{"compound": "Bi3SbS2Te3Se", "space_group": "Cm", "method": "r²SCAN+D3(BJ)", "mean separation ⟨d⟩ between tellurium and its 3 closest neighbors [angstrom]": 3.074, "mean separation ⟨d⟩ between selenium and its 3 closest neighbors [angstrom]": 2.831}
{"compound": "tantalum arsenide (TaAs)", "space_group": "I4₁md", "system": "(100) surface plane, 3.4 Å film", "method": "DFT-LDA", "surface energy σ [J/m²]": 2.05}
{"compound": "ZrGeSi", "space_group": "Fdd2", "system": "(010) surface plane, 11.4 Å film", "method": "PET-OMat-S (machine-learned potential)", "surface energy σ [J/m²]": 1.42}
{"compound": "ordered GaSe₀.₅S₀.₅", "system": "isolated sheet", "method": "HSE03", "ionization potential [eV]": 6.40}